DFT results

| Formula | Case | Theory | Remark | Bond distance R(Si–H) [Å] | Lower end of the Si–Si bond-length range [Å] | Maximum Si–Si bond length [Å] | Si–Al bond length to the adsorbate [Å] |
|---|---|---|---|---|---|---|---|
| adsorbate-free Si(100) with buckled Si-Si dimers in a p(2×2) arrangement | surface Si atom (bonded to H and 3 Si, and to Al of the adsorbate; 0.4 Å below the adsorbate-free surface's top heavy atom) beside intact adsorbed AlHMe2, surface concentration Γ = 0.85 nm⁻² | r²SCAN+rVV10 | at best metastable, as a reacted form is lower | 1.61 | 2.37 | 2.47 | 2.65 |